Computed values

Al₄RhNi in Pmn2₁, orthorhombic by DFT (r2SCAN) → formation enthalpy -0.7 eV/atom
Ir₂ThSi₂ in P4/nmm, tetragonal by DFT (r2SCAN) → formation enthalpy -1.2 eV/atom
Ta₂SrTl₂O₇ in C2/m, monoclinic by r2SCAN+rVV10 → formation enthalpy -2.7 eV/atom
GdNbN2 in P63/mmc by DFT (r2SCAN) → formation enthalpy -1.5 eV/atom
Fe₁₁Ba₅BO₂₃ in P3, trigonal by DFT (r2SCAN) → formation enthalpy -2.2 eV/atom
Mo₂Fe₂O₉ in Immm, orthorhombic by r2SCAN+U → formation enthalpy -1.8 eV/atom
GaCo₄Mn in P3m1, trigonal by DFT (r2SCAN) → formation enthalpy -0.2 eV/atom
VCr₂Se₄ in P2/m, monoclinic by DFT (r2SCAN) → formation enthalpy -0.9 eV/atom
TmIr3B2 in P6/mmm by DFT (PBE) → formation enthalpy -0.7 eV/atom
ZnRe in R3̄m, rhombohedral by DFT (r2SCAN) → formation enthalpy 0.0 eV/atom
Lu₄PbRbTe₄ in P6₃/mmc, hexagonal by DFT (r2SCAN) → formation enthalpy -1.3 eV/atom
K2FeBr4 in P-1 by r2SCAN+U → formation enthalpy -1.5 eV/atom
ZnIr₅Re₄ in P6̄m2, hexagonal by DFT (PBE) → formation enthalpy -0.2 eV/atom
Tm₂S₃ in P6₃22, hexagonal by DFT (r2SCAN) → formation enthalpy -2.3 eV/atom
Ti₃CN in C2/m, monoclinic by DFT (r2SCAN) → formation enthalpy -1.3 eV/atom
VNbS₄ in Pm, monoclinic by r2SCAN+rVV10 → formation enthalpy -1.1 eV/atom